DFT results

B$_5$O$_{12}$Tm$_3$ (Pmna) / r2SCAN shifted to the HSE06 gap (remark: 4f levels left out) / absorption threshold for vertical transitions at α = 1 μm⁻¹: 7.57 eV / calculated offset of the absorption onset above the band gap: 0.41 eV / absorption threshold for vertical transitions at α = 10 μm⁻¹: 8.13 eV / absorption coefficient at 589 nm from direct transitions: 0.00 per μm / ideal solar cell efficiency for a 0.5 μm thick absorber with direct absorption only: 0.0 %
Hf$_3$Se$_8$Zr (R-3m) / r2SCAN+rVV10 / m$_e$* in the ab plane: 0.40 m_0 / m$_e$*[001]: 0.92 m_0
O$_{10}$Ta$_3$U (Fddd) / r2SCAN+U / electron effective mass along [100]: 9.9 m_0
O$_4$PaRbV (Imma) / r2SCAN+U / modulus of the vanadium nuclear quadrupole coupling e²Qq/h: 2.60 MHz / highest-frequency V NQR line: 0.511 MHz
F$_{11}$Np$_2$Pu (Ibam) / r2SCAN+U / energy above the convex hull: 51 meV atom⁻¹ / ρ$_{calc}$: 6.19 g/cm^3
Y2NiIn2Sn4 (Cmmm) / DFT (r2SCAN) / energy width ΔE of the hyperbolic window: 0.00 eV / mean interband ε″ (800–2500 nm): 36
AlCaPd$_2$ (Pmmn) / DFT (r2SCAN) / L* (CIELAB colour): 83 / CIE a*: 3 / CIELAB yellow-blue coordinate b*: 12 / CIELAB chroma: 13
Pd$_5$PtZn$_6$ (Immm) / DFT (r2SCAN) / interband imaginary permittivity ε″ at 3 eV: 8.4 / interband imaginary permittivity ε″ at 5 eV: 7.2